crystal & method & interface energy [J/m²] \\
\hline
film of NbPt$_2$ on gallium nitride (0001) & r²SCAN & 1.44 \\